First-principles data

diamond-cubic Ge (Fd-3m), interstitial Fe, at the measured lattice, charge +1, spin 3/2, about C3v symmetry, nucleus: Ge with 4 Ge at 2.45 to 2.53 Å and 1 Fe at 2.79 Å, 2.79 Å from the atom with the most spin, mean of 3 alike | HSE06 (remark: the isotropic part lacks core polarization) | isotropic hyperfine coupling A_iso of the ⁷³Ge nucleus: -3.75 MHz | ⁷³Ge anisotropic hf coupling A_aniso (A∥ = A_iso + 2A_aniso): -0.42 MHz
rutile GeO2 (P42/mnm), Rh on Ge's site, charge +1, spin 1, about D2h symmetry, nucleus: Ge with 6 O at 1.85 to 1.91 Å, 2.93 Å from the atom with the most spin, mean of 2 alike | DD-PBE0 on HSE06 geometries (remark: the isotropic part lacks core polarization) | isotropic hyperfine coupling A_iso of the ⁷³Ge nucleus: 3.21 MHz | ⁷³Ge anisotropic hf coupling A_aniso (A∥ = A_iso + 2A_aniso): -0.05 MHz